First-principles data

At the DFT (LDA) level, VSnS4 (P3m1) (remark: doubtful: it includes the strain energy of another functional's geometry) shows a heat of formation of -0.66 eV/atom.

At the PET-OMat-S (machine-learned potential) level, TiNiGeSi (Pm) (remark: without LO-TO splitting) shows a maximum zone-center phonon frequency (no LO-TO splitting) of 367 cm-1.

At the PBE+D3(BJ) level, ordered In0.5Al1.5O3 (R3) (remark: doubtful: it includes the strain energy of another functional's geometry) shows a heat of formation of -2.63 eV/atom.

At the DFT-r2SCAN level, VSn2S6 (P-3m1) (under 1 GPa pressure) (remark: doubtful: the average over energy may be far from the value at the Fermi level itself, and can even change the other way) shows a D(E) averaged from about 0.2 eV below to about 0.2 eV above E_F of 0.280 states/eV per atom.

According to SCAN, TiCd (P4/nmm) has a D(E) averaged from about 0.2 eV below to about 0.2 eV above E_F of 0.576 states/eV per atom and a ⟨v_F⟩ of 3.668 10⁵ m/s.

At the PET-OMat-S (machine-learned potential) level, Cu6STeCl2 (C2) shows a heat of formation of -0.19 eV/atom.

According to optB88-vdW, Bi2FeAlO6 (P4/mmm) (under 3 GPa pressure) (remark: doubtful) has a net magnetic moment μ of 0.15 μ_B/atom.

According to DFT (LDA), Cu3Zn2S5 (I4/mmm) has a D(E) averaged from about 0.2 eV below to about 0.2 eV above E_F of 0.437 states/eV per atom.